{"compound": "indium tin antimonide (InSnSb)", "space_group": "P63mc", "system": "Mg atom occupying an In lattice site, x_Mg = 12.5%", "method": "DFT-r2SCAN", "density of states within about 0.4 eV of the Fermi energy [states/eV per atom]": 0.339}